Simulation summary

Y₂Ga₄ScAlN₈ in P3m1
functional: PBE
remark: doubtful: it includes the strain energy of another functional's geometry
mixing enthalpy with respect to P3m1 YGa₂AlN₄ and P3m1 YGa₂ScN₄: 5.709 meV atom⁻¹